Calculated properties

NH2 adsorbed on bare θ-TaN(0001), ending in Ta, coverage 1.12 per nm², intact by r2SCAN+rVV10 (remark: the program warned about an electronic state; the surface is metastable, as it has a lower form; at best metastable, as a reacted form is lower in r2SCAN+rVV10) => shortest bond length between an N atom of the adsorbate and an Ta atom of the surface 2.16 angstrom, largest change in N–H bond distance upon adsorption 0.008 angstrom